First-principles data

yttrium scandium indium nitride (YSc2InN4) (space group P4mm), at 7.5 GPa by DFT (PBE) => unit cell dimension a 3.261 Å, length of lattice vector c 9.244 Å, density ρ 5.908 g/cm3, average nearest-neighbor distance 2.220 Å, d_min(Y–first shell) 2.311 Å, distance from Y to its farthest first-shell neighbor 2.407 Å